Crystal	System	Method	Mean in-plane Born effective charge of N (plane normal to c) [e]	Mean Born effective charge of nitrogen parallel to the c axis [e]
wurtzite GaN with Be on 4.17% of the cation sites and Hf on 4.17% of the cation sites	stress-free, one quasi-random Ga44Be2Hf2N48 cell	r²SCAN+rVV10	-2.64	-2.79